[r²SCAN] spinel MgRh2O4 [Fd-3m]: heat of formation = -1.50 eV atom⁻¹
[r²SCAN] tetragonal Li4RhPdCd2 [P-4m2, #115]: nearest-neighbour Li–Cd distance = 2.70 Å, nearest-neighbour Rh–Cd distance = 2.70 Å, first-neighbor distance r(Li–Li) = 2.72 Å, nearest-neighbour Li–Pd distance = 2.74 Å
[r²SCAN] SrIrGe [P213]: iridium 5d occupation number per atom = 8.4, occupied Ir 5d band centre relative to EF = -2.35 eV, germanium 4s occupation number per atom = 1.6, occupied Ge 4s band centre relative to EF = -8.94 eV, germanium 4p occupation number per atom = 3.1, occupied Ge 4p band centre relative to EF = -3.14 eV
[r²SCAN] hexagonal Zr3RhGa3Ge2 [P-62m, #189]: zirconium 4d occupation number per atom = 3.1, occupied Zr 4d band centre relative to EF = -2.61 eV, rhodium 4d occupation number per atom = 8.3, occupied Rh 4d band centre relative to EF = -3.40 eV, gallium 4s occupation number per atom = 1.0, occupied Ga 4s band centre relative to EF = -7.75 eV
[r²SCAN] rhombohedral Rh2Bi3 [R-3c, #167]: nearest-neighbour Rh–Bi distance = 2.70 Å
[r2SCAN shifted to the HSE06 gap] tetragonal LiRuTeO6 [P4_2nm, #102]: n(E ⊥ c) at 589 nm = 2.79, c-axis refractive index at 589 nm = 2.80
[r²SCAN] orthorhombic SrRhAg [Imma, #74]: Vzz(Sr) = -0.70 ×10²¹ V/m², η of the EFG at Sr = 0.96, Sr quadrupolar coupling magnitude = 5.19 MHz, highest Sr NQR frequency = 0.797 MHz, Vzz(Rh) = -5.33 ×10²¹ V/m², η of the EFG at Rh = 0.07
[r2SCAN+U shifted to the HSE06 gap] rhombohedral Ba2LuWO6 [R-3m, #166]: theoretical offset of the absorption onset above the band gap = 0.50 eV, photon energy at which the direct absorption coefficient reaches 10 μm⁻¹ = 1.40 eV, optical absorption coefficient for vertical transitions at a wavelength of 589 nm = 1.2 per μm, ideal solar conversion efficiency of a 0.5 micron thick PV cell without phonon-assisted absorption = 14.4 %
[r²SCAN] monoclinic Sr2Fe2Ge2N [C2/m, #12]: volume dependence of the magnetic moment, ∂ln m/∂ln V = 0.38, bulk modulus = 52.7 GPa
[r²SCAN] trigonal K2NaH3 [P-3m1, #164]: density of states effective mass for electrons = 1.4 m0, Nc at 300 K = 4e+19 cm^-3, energy of the next conduction band above the lowest one = 1.02 eV, mh* = 4.8 m0, density of states effective mass of holes = 13 m0, valence-band effective DOS at 300 K = 1.2e+21 cm^-3
[HSE] Sr2PdUO6 [C2/m]: theoretical VBM–CBM gap = 2.81 eV
[r²SCAN] trigonal Ba3ScSb2O9 [P-3m1, #164]: optical absorption per unit volume of a small spherical particle in water between 400 and 700 nm = 4.5 μm²/μm³, optical absorption per unit volume of a small spherical particle in water between 700 and 1350 nm = 3.3 μm²/μm³